Computed values

| compound | case | theory | remark | BDE at 0 K [eV] |
|---|---|---|---|---|
| loss of SH from Sn(SH)3 to give Sn(SH)2 in the gas phase | - | CCSD(T)//ωB97X-D3(BJ) | not checked against measurements | 1.19 |
| gas-phase dissociation AlMeCl → AlMe + Cl | - | r2SCAN-D4//ωB97X-D3(BJ) | not checked against measurements | 3.94 |
| loss of OH from AlCl(OH)2 to give AlCl(OH) in the gas phase | - | PBE0-D3(BJ)//ωB97X-D3(BJ) | not checked against measurements | 5.22 |
| PCl4 → PCl3 + Cl (gas phase) | - | ωB97M-V//ωB97X-D3(BJ) | not checked against measurements | 0.91 |
| gas-phase dissociation BCl2(acac) → BCl(acac) + Cl | acac: acetylacetonato | ωB97M-V//ωB97X-D3(BJ) | not checked against measurements | 3.37 |
| RuCl3Br → RuCl3 + Br (gas phase) | - | PBE0-D3(BJ)//ωB97X-D3(BJ) | not checked against measurements; a ground state's spin is unsure | 1.98 |
| InH(NH3) → In(NH3) + H (gas phase) | - | PBE0-D3(BJ)//ωB97X-D3(BJ) | not checked against measurements | 2.45 |
| gas-phase dissociation nPr → CH3CH2CH + H | parent molecule: propyl radical | r2SCAN-D4//ωB97X-D3(BJ) | not checked against measurements; a ground state's spin is unsure | 4.47 |
| the gas-phase dissociation Rh(hfac)(C2H4) → Rh(C2H4) + hfac | hfac: hexafluoroacetylacetonato | ωB97M-V//ωB97X-D3(BJ) | not checked against measurements | 3.70 |
| YCl2I → YClI + Cl (gas phase) | - | CCSD(T)//ωB97X-D3(BJ) | not checked against measurements | 5.32 |
| loss of NH2 from RuF2(NH2) to give RuF2 in the gas phase | - | B2GP-PLYP-D3(BJ)//ωB97X-D3(BJ) | not checked against measurements; a ground state's spin is unsure | 2.10 |
| the gas-phase dissociation In(NEtMe)3 → In(NEtMe)2 + NEtMe | - | PBE0-D3(BJ)//ωB97X-D3(BJ) | not checked against measurements | 2.14 |
| gas-phase dissociation TiCl4(SMe2) → TiCl3(SMe2) + Cl | - | PBE0-D3(BJ)//ωB97X-D3(BJ) | not checked against measurements | 3.21 |
| gas-phase dissociation PCl2(NHtBu) → PCl2 + NHtBu | - | PBE0-D3(BJ)//ωB97X-D3(BJ) | not checked against measurements | 3.18 |
| MoH2F2 → MoHF2 + H (gas phase) | - | PBE0-D3(BJ)//ωB97X-D3(BJ) | not checked against measurements; a ground state's spin is unsure | 2.49 |
| SiBrI2 → SiI2 + Br (gas phase) | - | PBE0-D3(BJ)//ωB97X-D3(BJ) | not checked against measurements | 2.45 |